ZrFe6P4 in P-6m2; HISS; DOS within ~0.4 eV of E_F 0.240 states/eV per atom
Y6Rh4Zn3Au3 in Amm2; DFT (r2SCAN); DOS within ~0.4 eV of E_F 0.613 states/eV per atom; mixing energy relative to Y3Rh2Au3 and Y3Rh2Zn3 in the P-62m structure -12.79 meV per atom
Ni5Ir3Si8 in Cm, No. 8, Pt dopant on an Ir site (Pt_Ir) (6-fold site), substituted fraction x = 1/6; DFT (r2SCAN); DOS within ~0.4 eV of E_F 0.228 states/eV per atom
Pd5SnSi in P4/mmm; HISS; DOS within ~0.4 eV of E_F 0.156 states/eV per atom
PdNiGe in P4/nmm, In substituting for Ni, 1 in 8; DFT (PBEsol); DOS within ~0.4 eV of E_F 0.411 states/eV per atom
NiPt3Se8 in R-3m, No. 166, Co dopant on a Pt site (Co_Pt), substituted fraction x = 1/12; DFT (PBEsol); DOS within ~0.4 eV of E_F 0.304 states/eV per atom
FeCaBa2O6 in Fm-3m, No. 225; DFT (PBEsol); DOS within ~0.4 eV of E_F 0.549 states/eV per atom; spin polarization near the Fermi level -41.53 %; maximum spin magnetic moment on a single atom 2.199 Bohr magnetons
CuBa2GeSi2 in Fmmm, No. 69; hybrid DFT (HSE06); DOS within ~0.4 eV of E_F 0.210 states/eV per atom